First-principles data

r2SCAN+U predicts that Fe9Ti3O16 (C2) has a density of 4.85 g/cm³ and an energy above competing phases of 15 meV/atom.

r²SCAN gives CaIrO3 (Pnma) a formation energy of -1.9 eV per atom.